DFT results

r²SCAN+U shifted to the HSE06 gap gives MnTa2P6O21 (P21/c, no. 14) a direct absorption onset at α = 1 μm⁻¹ of 2.96 eV, a calculated offset of the absorption onset above the band gap of 0.05 eV, a direct absorption onset at α = 10 μm⁻¹ of 5.46 eV, an absorption coefficient at 589 nm from direct transitions of 0.00 per μm and a theoretical maximum power conversion efficiency of a 0.5 μm thick solar cell from direct absorption of 4.6 %.
r²SCAN+U+rVV10 shifted to the HSE06 gap predicts that C4H8CrO5 (C2/c, no. 15) has a direct absorption onset at α = 1 μm⁻¹ of 5.11 eV, a calculated offset of the absorption onset above the band gap of 0.88 eV, a direct absorption onset at α = 10 μm⁻¹ of 5.20 eV, an absorption coefficient at 589 nm from direct transitions of 0.00 per μm and a theoretical maximum power conversion efficiency of a 0.5 μm thick solar cell from direct absorption of 0.0 %.
r²SCAN shifted to the HSE06 gap predicts that In2Sc2Rb2O7 (P-31m, no. 162) has a direct absorption onset at α = 1 μm⁻¹ of 4.22 eV, a calculated offset of the absorption onset above the band gap of 0.01 eV, a direct absorption onset at α = 10 μm⁻¹ of 4.66 eV, an absorption coefficient at 589 nm from direct transitions of 0.00 per μm and a theoretical maximum power conversion efficiency of a 0.5 μm thick solar cell from direct absorption of 0.0 %.
r²SCAN shifted to the HSE06 gap predicts that Rb2PtC2O6 (C2/m, no. 12) has a direct absorption onset at α = 1 μm⁻¹ of 4.73 eV, a calculated offset of the absorption onset above the band gap of 1.56 eV, a direct absorption onset at α = 10 μm⁻¹ of 6.05 eV, an absorption coefficient at 589 nm from direct transitions of 0.00 per μm and a theoretical maximum power conversion efficiency of a 0.5 μm thick solar cell from direct absorption of 0.2 %.